Calculated properties

We ran rev-vdW-DF2 on an ordered monolayer of the sulfonic acid C18H38O3S (R-SO3H → RSO3* + ½ H2, R = octadecyl) on clean ruthenium (0001) surface (3.17 molecules/nm², 1 per cell) (remark: this kind of calculation missed its lab check) and found that its film thickness from the topmost atom of the uncoated substrate to the topmost atom of the monolayer, ignoring hydrogen is 15.9 Å. We ran r2SCAN+rVV10 on the band of the antisymmetric C-H stretch of CH3 bonded to N (the higher in wavenumber of 2 such; 3 modes per cell) at the reacting site after the step O-H* + HfCp(NMe2)3 → O-Hf(C5H5)(NMe2)2* + HNMe2 on hydroxylated (101) face of α-cristobalite SiO2 with 4.9 OH nm⁻² present as single silanols (cell covering 1.6 square nanometres) (remark: the product may have lower forms) and found that its average length of the stretching bonds is 1.092 Å and its Cartesian force constant of the bonded pair projected onto the bond axis is 29.9 eV/Å².